Simulation summary

vapor-phase conversion of RhCl3 and BBr3 into RhBrCl2 and BBr2Cl by exchange of ligands by ωB97X-D3(BJ) -> separation between the B and Br atoms of the second reactant's reacting bond 1.89 angstrom, B-Br Mayer BO (reacting bond, reactant 2) 1.38, Hirshfeld (stockholder) charge of boron in the second reactant 0.09 e